Calculated properties

Zn$_2$CdTeO$_6$ in R3 was studied in DFT-HSE06, where its mean electron mass equals 0.26 m_e.
Zn$_2$GaAl$_3$O$_8$ in R-3m was studied in r2SCAN+D4, where its mean electron mass equals 0.34 m_e.
Ca$_2$GaNbO$_6$ in I4/m was studied in DFT-r2SCAN (remark: doubtful), where its mean electron mass equals 2.21 m_e.
Within mBJ, YInSi$_2$O$_7$ in C2 is found to have a mean electron mass of 0.57 m_e.
K$_5$AuAs$_2$ in R-3m was studied in DFT-PBEsol, where its mean electron mass equals 0.22 m_e.
Within DFT-r2SCAN, In$_3$Al$_4$P$_7$ in R3m is found to have a mean electron mass of 0.36 m_e.
Ag2HfCl6 in R-3 was studied in DFT (LDA), where its mean electron mass equals 1.12 m_e.
Within HLE16, AuSbO$_4$ in I-4 (remark: doubtful) is found to have a mean electron mass of 3.54 m_e.
Sc$_3$In$_2$GaN$_6$ in P2/m was studied in DFT-r2SCAN (remark: doubtful), where its mean electron mass equals 0.24 m_e.
LiAgIn2Se3Te in P1 was studied in DFT-PBEsol, where its mean electron mass equals 0.10 m_e.
LiLaTe$_2$ in P3m1 was studied in DFT-HSE06, where its mean electron mass equals 0.72 m_e.
Within DFT-PBEsol, SnSi$_4$C$_5$ in I-4m2 is found to have a mean electron mass of 0.29 m_e.
Within DFT-r2SCAN, In$_3$Ga$_2$AlAs$_6$ in Pmm2 is found to have a mean electron mass of 0.04 m_e.
Within DFT-r2SCAN, SrSn$_5$Te$_6$ in C2/m is found to have a mean electron mass of 0.14 m_e.
MgZn$_5$S$_4$Se$_2$ in P3m1 was studied in DFT (LDA), where its mean electron mass equals 0.15 m_e.
Ga4AlAs3N2 in C2 was studied in r2SCAN+D4, where its mean electron mass equals 0.10 m_e.
GeSi4C5 in I-4 was studied in GFN1-xTB (tight binding) (remark: doubtful), where its mean electron mass equals 0.41 m_e.
Within vdW-DF2, Na$_2$LiAu$_3$C$_6$ in R32 is found to have a mean electron mass of 0.34 m_e.
Within DFT-HSE06, CuZnHgBTe$_4$ in I-4 is found to have a mean electron mass of 0.12 m_e.
Within MS-B86bl, LiTiPtAl in F-43m is found to have a mean electron mass of 0.76 m_e.
Within DFT-PBEsol, Cs$_2$Na$_2$HfTe$_4$ in C222 (remark: doubtful) is found to have a mean electron mass of 1.19 m_e.
Mg$_2$HgZnS$_4$ in R3m was studied in DFT-r2SCAN, where its mean electron mass equals 0.21 m_e.
Within DFT-r2SCAN, RbCsCaH$_4$ in I4mm is found to have a mean electron mass of 0.77 m_e.
Within DFT-HSE06, Ga$_2$AlBAs$_4$ in P3m1 is found to have a mean electron mass of 0.13 m_e.
KNaCdS$_2$ in I-4m2 was studied in DFT-r2SCAN, where its mean electron mass equals 0.27 m_e.
Within DFT-r2SCAN, SrCaO$_2$ in I4$_1$/amd is found to have a mean electron mass of 0.54 m_e.
Ga$_6$AlSb$_7$ in R3m was studied in r2SCAN+D4, where its mean electron mass equals 0.03 m_e.
Sc$_2$GaAl$_3$N$_6$ in P3m1 was studied in N12, where its mean electron mass equals 0.49 m_e.
Within TASK, NbFeAs in F-43m is found to have a mean electron mass of 0.31 m_e.
Al$_3$P$_2$As in Imm2 was studied in DFT (LDA) (remark: doubtful), where its mean electron mass equals 0.31 m_e.
Within DFT-r2SCAN, RbNa$_2$TeF in P4/mmm is found to have a mean electron mass of 0.27 m_e.
MgAl$_2$B$_2$O$_7$ in R32 was studied in DFT-PBEsol, where its mean electron mass equals 0.52 m_e.